At the rev-vdW-DF2 in Quantum ESPRESSO on VASP's geometries level, a bilayer of H-WSTe (S-W-Te from the bottom) on WSe2 midway between AbA BcB and AbA CaC stacking (anion positions in capital letters, lowest plane first, strained to remove the lattice mismatch) (remark: not checked against measurements; sensitive to the choice of valence shells) shows an energy relative to AbA BcB stacking of 19.67 meV per unit cell. According to LDA, untwisted bilayer WSe₂ with stacking sequence AbA-AbA (biaxial strain of -1%, stacking sequence read from the bottom up, capital letters denote anions) (remark: not checked against measurements) has an energy relative to AbA BcB stacking of 65.78 meV per unit cell and an interlayer spacing d (between the facing atomic planes) of 3.817 Å. At the LDA level, untwisted bilayer MoSe₂ with stacking sequence AbA-AbA (biaxial strain of -1%, stacking sequence read from the bottom up, capital letters denote anions) (remark: not checked against measurements) shows an energy relative to AbA BcB stacking of 70.61 meV per unit cell and an interlayer spacing d (between the facing atomic planes) of 3.810 Å. At the LDA level, untwisted bilayer MoS₂ with stacking sequence AbA-AbA (biaxial strain of -2%, stacking sequence read from the bottom up, capital letters denote anions) (remark: not checked against measurements) shows an energy relative to AbA BcB stacking of 63.29 meV per unit cell and an interlayer spacing d (between the facing atomic planes) of 3.665 Å.